DFT results

Pa2GeS [P63/mmc] | DFT (r2SCAN) | energy of formation: -1.04 eV/atom
CuPdTe3 [P-3m1] | r2SCAN+rVV10 | energy of formation: -0.23 eV/atom
CrHf3N5 [P-1] | DFT (r2SCAN) | energy of formation: -1.60 eV/atom
Hf3P4 [Pnma] | r2SCAN+rVV10 | energy of formation: -1.06 eV/atom
ZnGe(NH3)2(S4)S2 [I212121] | hybrid DFT (HSE06) | energy of formation: -0.39 eV/atom
La2BiS5 [P-1] | r2SCAN+rVV10 | energy of formation: -1.68 eV/atom
TiMo3B8 [P21/m] | DFT (r2SCAN) | energy of formation: -0.59 eV/atom
MgBeSe2 [Pmn21] | r2SCAN+rVV10 | energy of formation: -1.17 eV/atom
LaSnTaO6 [P21/c] | DFT (r2SCAN) | energy of formation: -2.96 eV/atom
AlRuVO5 [P4/nmm] | r2SCAN+U | energy of formation: -2.10 eV/atom
CaCuMgVSe4 [P1] | DFT (r2SCAN) | energy of formation: -1.23 eV/atom
Y2TiO3(O2)2 [Pnma] | r2SCAN+rVV10 | energy of formation: -2.99 eV/atom